Simulation summary

Task: estimate the DFT (PBE) result for PbFe2TiO6 in R3.
Answer: largest spin moment on one atom 3.897 μB

Q: What does SCAN give for ordered MnS0.5Te0.5 in R-3m (remark: doubtful: it includes the strain energy of another functional's geometry)?
A: The formation energy is -0.59 eV/atom.

Q: What does DFT (PBEsol) give for a freestanding sheet of S4 Sn1 Ti1 (in-plane ε_xx = ε_yy = -2%)?
A: The work function is 6.46 eV.

Q: What does HSE06@PBE give for Hf1 Pt1 S4 in P2/m?
A: The calculated smallest direct gap is 1.807 eV.

Task: estimate the MACE-MPA-0 (machine-learned potential) result for Ag1 Cu1 Ge4 La2 in P-4m2 (remark: without LO-TO splitting).
Answer: highest zone-center phonon frequency 180 cm-1

Task: estimate the CHGNet 0.3.0 (machine-learned potential) result for alpha-quartz GeO2 (biaxial ε_∥ = +1.5%, (11-20) plane).
Answer: energy relative to the unstrained cell 1.350 meV/atom and mean in-plane stress, positive in tension 1.030 GPa

Task: estimate the DFT (PBE) result for Sc2InAl3N6 in Amm2 (+2% biaxial strain in the (001) plane, other dimensions held).
Answer: mean distance to the nearest neighbour 2.064 Å and shortest distance from Al to its first shell of neighbours 1.990 Å

Q: What does DFT-LDA give for MnP-type NiGe?
A: The density of states within about 0.2 eV of the Fermi level is 0.292 states/eV per atom.

Task: estimate the DFT (PBEsol) result for Al5 Ni1 in C2/m (biaxial ε_∥ = +1.5%, (001) plane).
Answer: density of states within about 0.2 eV of the Fermi level 0.387 states/eV per atom and mean in-plane stress, positive in tension 2.579 GPa

Q: What does DFT (PBE) give for C1 Si1 Sn2 in R3m?
A: The density of states within about 0.2 eV of the Fermi level is 0.190 states/eV per atom and the mean Fermi velocity is 4.164 10⁵ m/s.

Q: What does PET-OMAD-S (machine-learned potential) give for K2 O6 Ta1 V1 in Fm-3m (remark: without LO-TO splitting)?
A: The highest zone-center phonon frequency is 865 cm-1.

Q: What does PET-OMAD-S (machine-learned potential) give for A15 Mo3Al in Pm-3n (+2.4% biaxial strain in the (001) plane, other dimensions held)?
A: The energy relative to the unstrained cell is 28.14 meV/atom and the mean in-plane stress, positive in tension is 11.93 GPa.